## TaW2MoN4 [P-6m2], (11-20) slab, film thickness 4.3 Å
HSE06 hybrid DFT results
density of states within about 0.2 eV of the Fermi energy: 0.292 states/eV per atom

## WRh2 [I4_1/amd], (001) slab, film thickness 11.5 Å
SG4 results
density of states within about 0.2 eV of the Fermi energy: 0.891 states/eV per atom